Simulation summary

With r2SCAN+rVV10, we obtain for magnesium indium selenide (R-3m) a highest phonon frequency ω<sub>max</sub> of 291 cm⁻¹, a highest zone-centre LO frequency of 291 cm⁻¹, an average phonon frequency ⟨ω⟩ of 147 cm⁻¹, a Debye temperature from the mean phonon frequency of 282 K, a width of the largest phonon bandgap of 12 cm⁻¹ and a zero-point energy correction of 27.3 meV/atom. Calculations on SrFe3O(PO4)3 (P21/m) with r2SCAN+U yield a highest phonon frequency ω<sub>max</sub> of 1224 cm⁻¹, a highest zone-centre LO frequency of 1224 cm⁻¹, an average phonon frequency ⟨ω⟩ of 466 cm⁻¹, a Debye temperature from the mean phonon frequency of 894 K, a width of the largest phonon bandgap of 252 cm⁻¹ and a zero-point energy correction of 86.7 meV/atom.